Calculated properties

- monoclinic N6Sc3TaTi2 [C2/m], vanadium atom occupying a Ti lattice site, 1 in every 6 substituted: r2SCAN (remark: doubtful) substitution energy 1.23 eV
- tetragonal Hf4Ru5Zn [P4/mmm], neutral antisite Ru on the Zn sublattice (RuZn), 40-site supercell, all Δμ = 0 relative to the elemental phases: PET-OMat-S (machine-learned potential) formation energy 1.22 eV
- tetragonal AGS, Fe atom occupying a Ga lattice site (FeGa), 1 in every 8 substituted: HSE06 calculated widest gap near the Fermi level 1.814 eV, calculated gap between filled and empty levels 1.814 eV, net spin moment of the cell 5 μB, largest spin moment on one atom 3.877 μB; vs measured: undoped AgGaS2 (I-42d): band gap 2.7 eV (300 K, thermal gap)
- monoclinic ClF2NaSn(110) slab [P21/m], 10.0 Å thin film: HSE06 electron affinity 1.84 eV